According to HSE, KBaCrF₆ in #216 has an electronic band gap at the HSE06 level of 6.08 eV.
At the r²SCAN level, Be₂Al₂O₅ in #36 shows a formation enthalpy of -3.01 eV/atom.
At the r²SCAN level, BaTi₃Sb₅ in #191 (non-spin-polarized) shows a calculated density of 6.02 g/cm³, a cohesive energy (E_coh) of 3.84 eV/atom and a total DOS at the Fermi energy of 0.44 per eV per atom.
At the DD-RSH-CAM with spin-orbit coupling level, AgMgN in #70 shows a calculated bandgap of 0.91 eV.
According to r²SCAN, PtGaAl in #139 has a calculated density of 9.31 g/cm³, a cohesive energy (E_coh) of 4.73 eV/atom and a total DOS at the Fermi energy of 0.33 per eV per atom.
According to r2SCAN+rVV10, indium monoantimonide (InSb) in #164 has a net magnetic moment μ of 0.00 Bohr magnetons per atom.
At the r2SCAN+rVV10 level, ThRhAs in #216 shows a formation enthalpy of -1.17 eV/atom.
According to r²SCAN, PaAsTe in #129 has a volume per atom of 26.0 Å³ per atom.
According to HSE, Y₅Si₃Te₁₂ in #10 has a calculated bandgap of 1.31 eV.
According to r²SCAN, BaPa₂TiN₅ in #71 has a formation enthalpy of -1.75 eV/atom.
At the r²SCAN level, Ti₄CuAl₈ in #65 shows a volume per atom of 15.8 Å³ per atom.
At the HSE level, Cs2NaAgCl6 in I4/mmm shows a calculated bandgap of 0.93 eV.
According to HSEsol, K3CuS2 in P42/mcm has a calculated direct band gap of 2.97 eV, a calculated density of 2.32 g/cm³ and an energy relative to competing phases of 100 meV per atom.
According to r2SCAN+U, MoSi₂O₅(AsO₄) in #37 (remark: the magnetic order is undecided) has a net magnetic moment μ of 0.00 Bohr magnetons per atom.
At the r²SCAN level, diaspore-type Fe(OH)F shows a formation enthalpy of -1.60 eV/atom.
According to r²SCAN, CaPb₂TeO₆ in #15 has a r2SCAN electronic dielectric constant of 4.84.
According to r2SCAN+D4, NSF₃ in #62 has a calculated density of 2.32 g/cm³ and an energy relative to competing phases of 435 meV per atom.
At the HSE level, NiMnS₂ in #26 shows a calculated direct band gap of 1.06 eV.
At the r2SCAN0 level, KZnBe₃F₉ in #188 shows a calculated bandgap of 10.04 eV.
According to r²SCAN, half-Heusler NbFeBi has a net magnetic moment μ of 0.00 Bohr magnetons per atom.
At the r²SCAN level, Rb₂Cu₂ZrS₄ in #12 shows a volume per atom of 21.9 Å³ per atom.
At the r2SCAN+rVV10 level, Li₅Pd₆In₅ in #12 shows a calculated density of 8.03 g/cm³, a cohesive energy (E_coh) of 3.54 eV/atom and a total DOS at the Fermi energy of 0.328 per eV per atom.
According to HSE, AcCuS₂ in #62 has a calculated bandgap of 1.50 eV.
According to r²SCAN, Na₄PtO₄ in #12 has a calculated direct band gap of 1.22 eV.